At the scalar-relativistic r²SCAN level, a homonuclear pair of neutral neon atoms in isolation (interaction energy as a fraction of the bare internuclear repulsion, lowest state identified) (remark: this method missed its lab check on noble gases' repulsion below 80 eV) shows a Coulomb screening function at an internuclear distance of 0.8 Å of 0.0369, a Coulomb screening function at an internuclear distance of 0.9 Å of 0.0313, a Coulomb screening function at an internuclear distance of 1 Å of 0.0249, a Coulomb screening function at an internuclear distance of 1.1 Å of 0.0181, a Coulomb screening function at an internuclear distance of 1.2 Å of 0.0126 and a Coulomb screening function at an internuclear distance of 1.3 Å of 0.00859.